SrSn2Se5 in Cmcm; r2SCAN+rVV10; shear modulus: 22 GPa; Young's modulus: 56 GPa
NiPt3Zn4 in I4/mmm, tetragonal; r2SCAN; shear modulus: 68 GPa; Young's modulus: 183 GPa